## O vacancy near the interface of orthorhombic Hf0.5Zr0.5O2(100) on amorphous SiO2, 1.8 Å into the amorphous SiO2 from interface 1, total charge 0, reaction: Si-Si + HF → Si-F + H-Si
HSE06 results
remark: one path at one site in one model; an end point may not be fully relaxed; may include a change elsewhere in the stack; the path dips below its end; the products have a lower arrangement; not checked against measurements
energy of the final state with respect to the neutral site plus free HF: -0.32 eV

## regular Al–O bond near the Al2O3/Ge(001) interface, 0.9 Å into the amorphous Al2O3 from interface 1, the upper (001) face of Ge against Al2O3, total charge 0, reaction: Al-O + HF → Al-F + H-O
r2SCAN+rVV10 results
remark: one path at one site in one model; the end is hardly a minimum; not checked against measurements
energy of the final state with respect to the neutral site plus free HF: 0.34 eV